When Al<sub>2</sub>N [R-3m] is calculated with rVV10, the DOS within ~0.2 eV of E<sub>F</sub> is 0.176 states/eV per atom.